Simulation summary

Within r2SCAN, BaRh2IrGa4 (space group #166) is found to have an electronic density of states at the Fermi level N(EF) of 0.41 per eV per atom.

NiAlSi (space group #62) was studied in r2SCAN, where its electronic density of states at the Fermi level N(EF) equals 0.30 per eV per atom.

Y4Bi3Sb (space group P2/c) was studied in r2SCAN+rVV10, where its electronic density of states at the Fermi level N(EF) equals 0.11 per eV per atom.

Ba3Fe2RuO9 (space group #186) was studied in r2SCAN+U, where its electronic density of states at the Fermi level N(EF) equals 0.38 per eV per atom.

Ti4CoC2 (space group Cmcm) was studied in r2SCAN, where its electronic density of states at the Fermi level N(EF) equals 0.39 per eV per atom.

Sc2SnP (space group #63) was studied in r2SCAN, where its electronic density of states at the Fermi level N(EF) equals 0.38 per eV per atom.

Within r2SCAN, CrNi9In2 (space group #123) is found to have an electronic density of states at the Fermi level N(EF) of 0.88 per eV per atom.

Within r2SCAN, HoTl3 (space group #221) is found to have an electronic density of states at the Fermi level N(EF) of 0.47 per eV per atom.

Within r2SCAN, Mg8Ag2Sn (space group #12) is found to have an electronic density of states at the Fermi level N(EF) of 0.33 per eV per atom.

Y2In2Al (space group #12) was studied in r2SCAN, where its electronic density of states at the Fermi level N(EF) equals 0.62 per eV per atom.

PdSn4As2 (space group #12) was studied in r2SCAN+rVV10, where its electronic density of states at the Fermi level N(EF) equals 0.24 per eV per atom.

Within r2SCAN+U, TiO (space group #1) is found to have an electronic density of states at the Fermi level N(EF) of 0.039 per eV per atom.

Within r2SCAN, Ca6CuAg3 (space group P21/m) is found to have an electronic density of states at the Fermi level N(EF) of 0.66 per eV per atom.

Ba2Pd4GaSn3 (space group #115) was studied in r2SCAN, where its electronic density of states at the Fermi level N(EF) equals 0.64 per eV per atom.

Within r2SCAN, Sc5Ni4In (space group #123) is found to have an electronic density of states at the Fermi level N(EF) of 0.64 per eV per atom.

Sr2CuS3 (space group #71) was studied in r2SCAN, where its electronic density of states at the Fermi level N(EF) equals 0.11 per eV per atom.

BaNiAs2 (space group #42) was studied in r2SCAN, where its electronic density of states at the Fermi level N(EF) equals 0.50 per eV per atom.

Within r2SCAN, MnFe6B2 (space group #71) is found to have an electronic density of states at the Fermi level N(EF) of 0.51 per eV per atom.

Hf3Zr3CoAs2 (space group P-62m) was studied in r2SCAN, where its electronic density of states at the Fermi level N(EF) equals 0.67 per eV per atom.

Within r2SCAN, Sr2Mg3Ir2 (space group #12) is found to have an electronic density of states at the Fermi level N(EF) of 0.41 per eV per atom.

CrPd5Pt2 (space group #55) was studied in r2SCAN, where its electronic density of states at the Fermi level N(EF) equals 1.37 per eV per atom.

Ni5Pt4Cu4 (space group #87) was studied in r2SCAN, where its electronic density of states at the Fermi level N(EF) equals 0.88 per eV per atom.

Ni4Rh3Ir (space group #12) was studied in r2SCAN, where its electronic density of states at the Fermi level N(EF) equals 1.13 per eV per atom.

Within r2SCAN, Ta7Fe6B8 (space group #175) is found to have an electronic density of states at the Fermi level N(EF) of 0.25 per eV per atom.